Simulation summary

- Zn2HgMgS4 (space group Cm): DFT (r2SCAN) volume 21.8 Å^3/atom
- TiSc4O4Se4 (space group C2/m): DFT (r2SCAN) volume 16.5 Å^3/atom
- AgZn2AlSe4 (space group Pm): DFT (r2SCAN) volume 23.9 Å^3/atom
- PdRh8 (space group I4/mmm): DFT (PBEsol) volume 13.6 Å^3/atom
- Cu2ScY (space group P4/mmm): DFT (r2SCAN) volume 18.8 Å^3/atom
- Cu6Au5Ag4 (space group R3): r²SCAN-L volume 16.9 Å^3/atom
- manganese(II) bromide (space group P6_3mc): rev-vdW-DF2 volume 26.5 Å^3/atom
- spinel tin nitride (space group Fd-3m): DFT (LDA) volume 13.3 Å^3/atom
- Hg6PbCdSe8 (space group Pm): DFT (r2SCAN) volume 30.7 Å^3/atom
- Ti10SiGe (space group C2/m): DFT (PBEsol) volume 15.8 Å^3/atom
- SbSe (space group C2/m): r²SCAN+D3(BJ) volume 29.2 Å^3/atom
- Sn2ZnO3 (space group Pmn21): hybrid DFT (HSE06) volume 20.0 Å^3/atom
- Al2Ni (space group C2/m): DFT (PBEsol) volume 13.3 Å^3/atom
- CaPd2Sn (space group Pna21): DFT (r2SCAN) volume 21.0 Å^3/atom
- HgGeSe (space group P21/m): DFT (PBEsol) volume 23.3 Å^3/atom
- In2Co3O8 (space group C2/m): DFT (r2SCAN) volume 10.4 Å^3/atom
- GaAuCa2 (space group Amm2): DFT (r2SCAN) volume 25.8 Å^3/atom
- Ag3Li4 (space group I4/mmm): DFT (r2SCAN) volume 15.7 Å^3/atom
- Bi2BaO6 (space group P-31m): DFT (r2SCAN) volume 17.5 Å^3/atom
- Pd2Ni2SnGe (space group P-1): hybrid DFT (HSE06) volume 14.6 Å^3/atom
- Hg2Mg3Se3Te2 (space group Cm): PET-OMat-S (machine-learned potential) volume 31.1 Å^3/atom
- Ag5Mg5Sr2 (space group Pmmm): WC volume 23.0 Å^3/atom
- SnNi2La2 (space group P2/m): DFT (r2SCAN) volume 22.8 Å^3/atom
- FeMn3B4 (space group Pm): DFT (r2SCAN) volume 8.3 Å^3/atom